{"formula": "K3NbO8", "sg": "#121", "case": "point defect Va_O[0] (3-fold site), 24-atom cell, from the pure elements", "xc": "AM05", "remark": "doubtful: it includes the strain energy of another functional's geometry", "ΔEf [eV]": -0.03}
{"formula": "Li4CaN2", "sg": "#141", "case": "(110) surface plane, 4.0 Å film", "xc": "DFT (PBEsol)", "work function φ [eV]": 2.13}